Calculated properties

Calculations on Li2MnTiO4 in P4122 (ion: Li, by: vacancy, directions: 3) with a search for hops corrected in HSE06 (with a learned potential, which alone relaxed some or all structures) yield an E_m(V_Li) for 3D percolation (HSE06) of 0.22 eV.

Calculations on Li5AlHF7 in P213 (ion: Li, by: vacancy, directions: 3) with a search for hops corrected in HSE06 (with a learned potential, which alone relaxed some or all structures) yield an E_m(V_Li) for 3D percolation (HSE06) of 0.17 eV.